DFT results

Compound; Space group; System; lab value; Functional; Remark; Result
LaPd3B; Pm-3m; at 16 GPa; -; r2SCAN meta-GGA; -; electronic density of states near the Fermi level (within about 0.2 eV) 0.829 states/eV per atom
monoclinic ordered TiSi0.75Ge0.25; P2/m, No. 10; biaxially strained by +1.2% in the (001) plane; -; optB88-vdW; -; electronic density of states near the Fermi level (within about 0.2 eV) 0.509 states/eV per atom
orthorhombic Fe5Co3PtNi; Amm2, No. 38; -; -; GGA-PBE; -; "electronic density of states near the Fermi level (within about 0.2 eV) 0.924 states/eV per atom; DOS spin polarization near EF -53.58 %; largest on-site spin moment 2.719 μB"
monoclinic Ta3NiSi4; Pm, No. 6; biaxially strained by -4.5% in the (001) plane; -; WC; doubtful: the average over energy may be far from the value at the Fermi level itself, and can even change the other way; electronic density of states near the Fermi level (within about 0.2 eV) 0.369 states/eV per atom
hexagonal FeTe; P63/mmc; -; FeTe (P4/nmm): ordered moment 2 μB (for Fe); DFT-LDA; -; "electronic density of states near the Fermi level (within about 0.2 eV) 0.995 states/eV per atom; average vF 2.771 10⁵ m/s; DOS spin polarization near EF -38.23 %; largest on-site spin moment 2.034 μB"
monoclinic Mn3Ni3Sn2; Pm, No. 6; uniaxially strained by +2.4% along [100], zero transverse strain; -; r2SCAN meta-GGA; -; "electronic density of states near the Fermi level (within about 0.2 eV) 0.507 states/eV per atom; DOS spin polarization near EF -10.10 %; largest on-site spin moment 3.811 μB"
CrAsSe4; -; sheet, +1.5% biaxial strain in its plane; -; DFT-LDA; -; "electronic density of states near the Fermi level (within about 0.2 eV) 0.562 states/eV per atom; DOS spin polarization near EF 32.92 %; largest on-site spin moment 2.054 μB"
In2AlNP2; P3m1; at 4.5 GPa; -; r²SCAN+rVV10; -; electronic density of states near the Fermi level (within about 0.2 eV) 0.061 states/eV per atom
orthorhombic TiW; Cmmm, No. 65; -; -; GGA-PBEsol; -; "electronic density of states near the Fermi level (within about 0.2 eV) 1.347 states/eV per atom; average vF 4.189 10⁵ m/s"
hexagonal molybdenum phosphide; P-6m2, No. 187; biaxially strained by -2% in the (10-10) plane; -; GGA-PBE; -; "electronic density of states near the Fermi level (within about 0.2 eV) 0.412 states/eV per atom; average vF 5.959 10⁵ m/s; E(ε) − E(0) 17.38 meV/atom; average of the two in-plane principal stresses (tension taken as positive) -9.511 GPa"
tetragonal KCu2Se2; I4/mmm, No. 139; -; -; WC; -; electronic density of states near the Fermi level (within about 0.2 eV) 0.506 states/eV per atom
tetragonal ReRh; P4/mmm, No. 123; uniaxial strain ε = +1% along [110]; -; vdW-DF-C09; -; "electronic density of states near the Fermi level (within about 0.2 eV) 0.938 states/eV per atom; average vF 5.182 10⁵ m/s; E(ε) − E(0) 1.654 meV/atom; stress along the uniaxial loading direction (positive for tension) 3.614 GPa"
B2 CoGa; -; -; -; GGA-PBEsol; -; "electronic density of states near the Fermi level (within about 0.2 eV) 0.596 states/eV per atom; average vF 2.618 10⁵ m/s"
hexagonal ordered Hf0.5Zr0.5N; P-6m2, No. 187; biaxially strained by -2.4% in the (0001) plane; -; rSCAN; -; electronic density of states near the Fermi level (within about 0.2 eV) 0.270 states/eV per atom
rhombohedral InGaNAs; R3m, No. 160; -; -; r2SCAN meta-GGA; doubtful; "electronic density of states near the Fermi level (within about 0.2 eV) 0.261 states/eV per atom; average vF 3.622 10⁵ m/s"
trigonal KNaGe7; P3m1, No. 156; -; -; GGA-PBE; doubtful; electronic density of states near the Fermi level (within about 0.2 eV) 0.255 states/eV per atom